Computed values

According to DFT (r2SCAN), B at the Σ3 (112)[11̄0] CTB in BCC Mo (interstitially segregated, 1.37 solute atoms per square nanometre) has a minimum B-Mo internuclear distance of 2.08 angstrom, a Bader charge of the B solute of -1.12 e and a grain boundary expansion relative to the clean boundary, measured along the boundary normal of 0.08 angstrom.